Calculations on Au on Si's site in diamond cubic Si (Fd-3m) (charge +1, spin 1, about Cs symmetry, nucleus: Si with 4 Si at 2.35 to 2.36 Å, 5.94 Å from the atom with the most spin, mean of 2 alike) with r²SCAN on HSE06 geometries (remark: the ground state is unsure; the isotropic part lacks core polarization) yield a Si-29 contact hyperfine constant of -10.9 MHz and an axial component b of the ²⁹Si hyperfine tensor (A∥ = a + 2b) of -2.39 MHz.